Simulation summary

| formula | space group | theory | result |
|---|---|---|---|
| CrSe3O9 | No. 9 | r2SCAN shifted to the HSE06 gap | refractive index at 589 nm (along b) 2.04; refractive index at 589 nm (at 6° from c) 2.05; refractive index at 589 nm (nearly perpendicular to the bc plane) 2.38 |
| Nb2TiBaO8 | No. 12 | r2SCAN shifted to the HSE06 gap | refractive index at 589 nm (along b) 1.97; refractive index at 589 nm (nearly perpendicular to the bc plane) 1.98; refractive index at 589 nm (at 4° from c) 2.01 |
| CdSeO4 | No. 31 | r2SCAN shifted to the HSE06 gap | refractive index at 589 nm (along a) 1.82; refractive index at 589 nm (along b) 1.85; refractive index at 589 nm (along c) 1.86 |
| AgScF5 | Immm | r2SCAN shifted to the HSE06 gap | refractive index at 589 nm (along a) 1.63; refractive index at 589 nm (along b) 1.55; refractive index at 589 nm (along c) 1.80 |
| PoBr | C2/m | r2SCAN+rVV10 shifted to the HSE06 gap | refractive index at 589 nm (at 9° from c) 3.82; refractive index at 589 nm (nearly perpendicular to the bc plane) 4.66; refractive index at 589 nm (along b) 4.83 |
| Sr2PoBr2 | No. 164 | r2SCAN+rVV10 shifted to the HSE06 gap | refractive index at 589 nm (across c) 2.26; refractive index at 589 nm (along c) 2.18 |
| Zr4O5N2 | No. 1 | r2SCAN shifted to the HSE06 gap | refractive index at 589 nm (at 36° from c) 2.40; refractive index at 589 nm (at 43° from b) 2.43; refractive index at 589 nm (at 52° from b) 2.43 |
| Na2FeRhO4 | P2/m | r2SCAN+U shifted to the HSE06 gap | refractive index at 589 nm (perpendicular to the ab plane) 2.04; refractive index at 589 nm (along b) 2.39; refractive index at 589 nm (along a) 2.47 |
| CoBa2B6O12 | No. 148 | r2SCAN+U shifted to the HSE06 gap | refractive index at 589 nm (across c) 1.74; refractive index at 589 nm (along c) 1.66 |
| MoNa5O4N | No. 63 | r2SCAN shifted to the HSE06 gap | refractive index at 589 nm (along a) 1.87; refractive index at 589 nm (along b) 1.94; refractive index at 589 nm (along c) 1.86 |
| C14H18N2Ni2O14 | No. 2 | r2SCAN+U+rVV10 shifted to the HSE06 gap | refractive index at 589 nm (at 28° from b) 1.67; refractive index at 589 nm (at 46° from a) 1.76; refractive index at 589 nm (at 37° from c) 1.82 |
| C7H14CuN4S2 | No. 4 | r2SCAN+rVV10 shifted to the HSE06 gap | refractive index at 589 nm (along b) 1.67; refractive index at 589 nm (nearly perpendicular to the bc plane) 1.80; refractive index at 589 nm (at 8° from c) 1.96 |